First-principles data

Formula; Symmetry; System; Method; Remark; Result
gaseous Pt(OAc)2; -; name: bis(acetato)platinum; ωB97M-V//ωB97X-D3(BJ); -; energy of the relaxed cation relative to the cation at the neutral geometry -0.23 eV
hexagonal silicon carbide; P63mc; cleavage on the (0001) plane, 4H polytype, cleaved between atomic layers 1.89 Å apart, giving one Si-terminated and one C-terminated surface; HSE06 on r2SCAN geometries; "not checked against measurements; may depend on the slab's thickness"; relaxed work of separation W_sep in the 1×1 surface cell (both surfaces combined) 7.22 J/m^2
the gas-phase dissociation SnF4(OH2) → SnF4 + H2O; -; -; B2GP-PLYP-D3(BJ)//ωB97X-D3(BJ); not checked against measurements; BDE(0 K) 0.69 eV
amorphous In-Zn oxide (In:Zn = 5:1); -; "O atom (bonded to 3 In and 1 Zn; 2.79 Å from the defect) at an O vacancy (charge +2; the missing O was bonded to 3 In and 1 Zn; nearest metals Zn at 2.5 Å, In at 2.6 Å, In at 2.7 Å, In at 2.7 Å and In at 3.0 Å)"; r2SCAN; "such values missed their lab check; a learned potential made the glass; the sign means little, as η is near 1"; "¹⁷O quadrupole coupling C_Q (eQV_zz/h) -1.13 MHz; electric field gradient asymmetry parameter 0.94"
otherwise unpassivated Ge(001)-(2×1); -; "reaction SiH2Cl* → SiH2* + Cl* (decomposition of an adsorbed fragment; the group's Cl moves to a surface Ge atom that is bonded to its site, and its Si atom bonds to a surface Ge atom that is bonded to its site) at neighbouring atoms of two dimers in one row (Ge-SiH2Cl and Ge-Cl), 2.56 nm² simulation cell"; r2SCAN+rVV10; not checked against measurements; "ΔE_rxn 0.21 eV; ΔE to the best-site product found 0.02 eV"
a free-standing (11-20) film of 6 cation layers cut from α (corundum, R-3c) Al2O3; -; indexed on a 4.8 × 4.8 × 13.0 Å cell, with 5 H2O taken up on each face per 36 Å² cell; r2SCAN+rVV10; not checked against measurements; "average bond length of 4-fold coordinated surface O 1.90 Å; average net atomic charge (Bader) of surface oxygen with 4 cation neighbors -1.68 e; mean OH–cation bond distance for surface OH with 1 cation neighbour 1.81 Å; average q_Bader of surface OH bound to 1 cation -0.80 e; average M–OH bond length for surface OH coordinated to 2 cations 1.85 Å; average q_Bader of surface OH bound to 2 cations -0.85 e"
bare Si(100) p(2×2) surface with tilted dimers; -; intact adsorbed PCl3, 0.85 nm⁻² coverage; r2SCAN on r2SCAN+rVV10 geometries; at best metastable, as a reacted form is lower; adsorbate-induced VL shift vs. the surface before adsorption -0.55 eV
an O vacancy in amorphous Ga-Zn oxide (Ga:Zn = 5:1); -; 174-atom sample no. 7; DD-PBE0 + transition-state theory with r2SCAN prefactors; "a learned potential made the glass; not checked against measurements; the highest saddle's energy is only estimated"; "log10 defect diffusivity (cm²/s), 100 °C, EF at conduction band minimum, trapping at q = 0 -43.4; log10 defect diffusivity (cm²/s), 200 °C, EF at conduction band minimum, trapping at q = 0 -34.5; log10 defect diffusivity (cm²/s), 300 °C, EF at conduction band minimum, trapping at q = 0 -28.6; log10 defect diffusivity (cm²/s), 400 °C, EF at conduction band minimum, trapping at q = 0 -24.5"
hafnon (hafnium silicate); -; N_O center, charge -1, atom: O with 1 Si at 1.64 Å and 2 Hf at 2.06 to 2.30 Å, 2.5 Å from the defect; r2SCAN ΔSCF; such values missed their lab check; "EB(O 1s) − EB(O 1s, perfect crystal) -0.71 eV; initial-state O 1s binding-energy shift with respect to the pristine crystal -0.60 eV; core-hole screening component of the oxygen 1s XPS chemical shift vs. the defect-free crystal -0.11 eV"
alpha-quartz SiO2(0001) bearing 9.7 geminal silanol groups per square nanometer; -; "C atom (in C12H33HfN4; bonded to 3 H and C; C-C 1.51 Å) of reacted Hf(NEtMe)4 (turned into C12H33HfN4 (with H from the slab, on O)), 0.70 nm⁻² coverage"; HSE06 ΔSCF on r2SCAN+rVV10 geometries; "not checked against measurements; other products may be lower"; C 1s core-level shift (CLS) relative to the C atom with 3 H and one C as nearest neighbors in the free Hf(NEtMe)4 molecule 0.58 eV
amorphous indium gallium zinc oxide with an atomic ratio of In:Ga:Zn = 2:1:1; -; O atom (neighbours Ga at 1.83 Å (which has 4 O), Zn at 2.00 Å (4 O), Zn at 2.04 Å (4 O), In at 2.22 Å (5 O)), quenched structure 7, no defects; HSE06 ΔSCF on r2SCAN geometries; "not checked against measurements; a learned potential made the glass"; O 1s XPS binding energy shift vs. the mean over O atoms in the defect-free film 0.22 eV
gas-phase reaction CH3CCC(CH3)O → CH3CCCO + CH3; -; -; CCSD(T)//PBE0-D3(BJ); -; reaction enthalpy ΔrH at T = 298 K 360.6 kJ/mol